Calculations on Fr3Ag2F9 (space group #164) with DFT (r2SCAN) yield a hole mass (in the ab plane) of 7.9 m_e.
With DFT (r2SCAN), we obtain for NaNpW2O8 (space group I-4) a hole mass (in the ab plane) of 18 m_e.